Computed values

Formula; Case; Functional; Remark; E(0/-1) − EV, with EV of In₀.₅Ga₀.₅As [eV]
O_As point defect close to the Al₂O₃/In₀.₅Ga₀.₅As(001) interface, As-terminated on the In₀.₅Ga₀.₅As side; 7.3 Å into the In0.5Ga0.5As from interface 1, the upper As-terminated (001) face of In0.5Ga0.5As against Al2O3, at a site bonded to 2 Ga + 2 In; HISS; "one site in one model; a metastable level in HSE06; the same calculation in HSE06 missed its lab check"; 0.59